DFT-PBE run on MgCdZnO3 (space group P3m1) finished: lowest optical phonon at the zone centre (negative if imaginary) = 98.87 cm⁻¹